Simulation summary

1. Ga₄Ta₅ (P6₃/mcm): DFT (r2SCAN) average QTAIM charge of Ta 0.71 e, average QTAIM charge of Ga -0.89 e
2. In₃Pd₄Zr₂ (P3̄m1): DFT (r2SCAN) average QTAIM charge of Zr 1.63 e, average QTAIM charge of Pd -0.95 e, average QTAIM charge of In 0.18 e
3. SrIrAl4 (Pmma): DFT (r2SCAN) average QTAIM charge of Sr 1.30 e, average QTAIM charge of Ir -5.18 e, average QTAIM charge of Al 0.97 e
4. In₂SrGe (P2₁/m): DFT (r2SCAN) average QTAIM charge of Sr 1.39 e, average QTAIM charge of In -0.26 e, average QTAIM charge of Ge -0.86 e
5. Re₂RuBa₄O₁₂ (R3̄m): DFT (r2SCAN) average QTAIM charge of Ba 1.63 e, average QTAIM charge of Ru 1.50 e, average QTAIM charge of Re 2.94 e, average QTAIM charge of O -1.16 e
6. CdYKBr₆ (P3̄1c): r2SCAN+rVV10 average QTAIM charge of K 0.86 e, average QTAIM charge of Y 2.11 e, average QTAIM charge of Cd 1.11 e, average QTAIM charge of Br -0.68 e
7. Ca₃C₃Cl₂ (Cmcm): DFT (r2SCAN) average QTAIM charge of Ca 1.51 e, average QTAIM charge of C -0.95 e, average QTAIM charge of Cl -0.84 e
8. C₁₀H₈ClCuN₂S (P1̄): r2SCAN+rVV10 average QTAIM charge of N -1.31 e, average QTAIM charge of H 0.10 e, average QTAIM charge of Cu 0.65 e, average QTAIM charge of C 0.19 e, average QTAIM charge of S -0.08 e, average QTAIM charge of Cl -0.70 e
9. ThSrNa₂Br₈ (P2/m): r2SCAN+rVV10 average QTAIM charge of Na 0.88 e, average QTAIM charge of Sr 1.60 e, average QTAIM charge of Th 2.47 e, average QTAIM charge of Br -0.73 e
10. Sr2Ir4Ga3Sn (P-4m2): DFT (r2SCAN) average QTAIM charge of Sr 1.42 e, average QTAIM charge of Ir -1.22 e, average QTAIM charge of Ga 0.46 e, average QTAIM charge of Sn 0.65 e
11. TlBe₂Hf₂ (Cmmm): DFT (r2SCAN) average QTAIM charge of Hf 1.21 e, average QTAIM charge of Be 0.29 e, average QTAIM charge of Tl -1.43 e
12. Nb4SnC2P (P-6m2): DFT (r2SCAN) average QTAIM charge of Nb 1.42 e, average QTAIM charge of Sn -0.66 e, average QTAIM charge of C -1.87 e, average QTAIM charge of P -1.27 e
13. Al₅Pt₂Y (Immm): DFT (r2SCAN) average QTAIM charge of Y 1.79 e, average QTAIM charge of Pt -4.37 e, average QTAIM charge of Al 1.39 e
14. Cd₂Tl₃I₇ (Pbam): r2SCAN+rVV10 average QTAIM charge of Tl 0.62 e, average QTAIM charge of Cd 0.84 e, average QTAIM charge of I -0.51 e
15. Ba8RhCuAu2 (P2/m): DFT (r2SCAN) average QTAIM charge of Ba 0.88 e, average QTAIM charge of Rh -2.06 e, average QTAIM charge of Cu -1.54 e, average QTAIM charge of Au -1.74 e
16. CaPt2GaGe (P4/nmm): DFT (r2SCAN) average QTAIM charge of Ca 1.46 e, average QTAIM charge of Pt -1.16 e, average QTAIM charge of Ga 0.47 e, average QTAIM charge of Ge 0.39 e
17. C₁₃H₁₆FN₅O₂S₂ (P1̄): r2SCAN+rVV10 average QTAIM charge of C 0.24 e, average QTAIM charge of H 0.11 e, average QTAIM charge of O -1.39 e, average QTAIM charge of N -1.03 e, average QTAIM charge of S 1.84 e, average QTAIM charge of F -0.69 e
18. triclinic CaHPO₄ (P1): DFT (r2SCAN) average QTAIM charge of Ca 1.68 e, average QTAIM charge of H 0.66 e, average QTAIM charge of P 3.87 e, average QTAIM charge of O -1.55 e
19. Nb₂P₃O₁₂ (Pbcn): DFT (r2SCAN) average QTAIM charge of Nb 2.87 e, average QTAIM charge of P 3.92 e, average QTAIM charge of O -1.46 e
20. SnAlGa₂ (R3̄m): DFT (r2SCAN) average QTAIM charge of Ga -0.43 e, average QTAIM charge of Al 0.81 e, average QTAIM charge of Sn 0.06 e
21. K2CdSbH (P21/m): r2SCAN+rVV10 average QTAIM charge of K 0.76 e, average QTAIM charge of Cd 0.29 e, average QTAIM charge of Sb -1.23 e, average QTAIM charge of H -0.58 e
22. AuPdF₅ (C2/c): DFT (r2SCAN) average QTAIM charge of Pd 1.64 e, average QTAIM charge of Au 1.22 e, average QTAIM charge of F -0.57 e
23. Al₂ZnTi₅ (I4/mmm): DFT (r2SCAN) average QTAIM charge of Ti 0.63 e, average QTAIM charge of Zn -1.46 e, average QTAIM charge of Al -0.83 e
24. YbSc2Bi (Cmcm): r2SCAN+rVV10 average QTAIM charge of Yb 1.26 e, average QTAIM charge of Sc 0.61 e, average QTAIM charge of Bi -2.00 e
25. Ga₄IrRh₂ (Cmmm): DFT (r2SCAN) average QTAIM charge of Rh -0.72 e, average QTAIM charge of Ir -1.11 e, average QTAIM charge of Ga 0.64 e
26. BiPdSb (P2₁3): DFT (r2SCAN) average QTAIM charge of Pd -0.53 e, average QTAIM charge of Bi 0.35 e, average QTAIM charge of Sb 0.18 e
27. Mn₇P₆O₂₄ (P1̄): r2SCAN+U average QTAIM charge of Mn 1.80 e, average QTAIM charge of P 3.89 e, average QTAIM charge of O -1.50 e
28. Ag3TaO4 (C2/c): DFT (r2SCAN) average QTAIM charge of Ag 0.63 e, average QTAIM charge of Ta 2.77 e, average QTAIM charge of O -1.16 e
29. Ti3Fe2Ag (P4/mmm): DFT (r2SCAN) average QTAIM charge of Ti 1.21 e, average QTAIM charge of Fe -1.32 e, average QTAIM charge of Ag -0.97 e
30. W₂Ca₂SrRa₃O₁₂ (R3): DFT (r2SCAN) average QTAIM charge of Ra 1.63 e, average QTAIM charge of Sr 1.66 e, average QTAIM charge of Ca 1.58 e, average QTAIM charge of W 3.12 e, average QTAIM charge of O -1.33 e
31. TiBaSi₃O₉ (P6̄c2): DFT (r2SCAN) average QTAIM charge of Ba 1.71 e, average QTAIM charge of Ti 2.46 e, average QTAIM charge of Si 3.33 e, average QTAIM charge of O -1.57 e
32. Ga₂FeLa (Cmcm): DFT (r2SCAN) average QTAIM charge of La 1.38 e, average QTAIM charge of Fe -0.26 e, average QTAIM charge of Ga -0.56 e